HSE06 on r2SCAN geometries run on α-Ga2O3 (R-3c) with Hf on 3.12% of the Ga sites (1.3×10²¹ cm⁻³), periodic array of neutral dopants, at the undoped r2SCAN lattice, no spin-orbit coupling (remark: not checked against measurements) finished: average energy of the resonant Hf d level in the conduction band (VBM = 0) = 7.37 eV, lower edge of the Hf d level in the conduction band relative to the VBM = 7.29 eV, Hf d-level top in the CB (relative to VBM) = 7.46 eV, fractional occupancy f of the Hf d resonance in the conduction band = 0.0 %, percentage hafnium character of the resonant Hf d level in the conduction band = 61 %